First-principles data

r²SCAN predicts that Mo₂WO₉ (space group Cmmm) (remark: doubtful: the cell and its end members may not have kept one structure) has a WO₃–MoO₃ mixing energy (P6/mmm endmembers as reference) of 0.943 meV atom⁻¹.